## reaction MoO2(acac)2(g) + 7/4 BH3(g) → Mo(s) + 7/4 BH2OC(CH3)(CHC(CH3)(O))(g) + 5/4 CO2(g) + 7/4 H2(g), acac: acetylacetonate
rev-vdW-DF2 results
remark: this method missed its lab check, putting depositions too far uphill
ΔE$_{elec}$ of reaction: -1.57 eV
Gibbs free energy of reaction at 200 °C and 1 bar partial pressure of each gas: -2.84 eV
Gibbs free energy of reaction at 300 °C and 1 bar partial pressure of each gas: -3.07 eV
Gibbs free energy of reaction at 400 °C and 1 bar partial pressure of each gas: -3.31 eV

## reaction Ru(acac)3(g) + 3 HCHO(g) → Ru(s) + 27/4 C2H4(g) + 9/2 CO2(g), acac: acetylacetonate
r2SCAN+rVV10//rev-vdW-DF2 results
remark: this method missed its lab check, putting depositions too far uphill
ΔE$_{elec}$ of reaction: 1.37 eV
Gibbs free energy of reaction at 200 °C and 1 bar partial pressure of each gas: -4.20 eV
Gibbs free energy of reaction at 300 °C and 1 bar partial pressure of each gas: -5.28 eV
Gibbs free energy of reaction at 400 °C and 1 bar partial pressure of each gas: -6.34 eV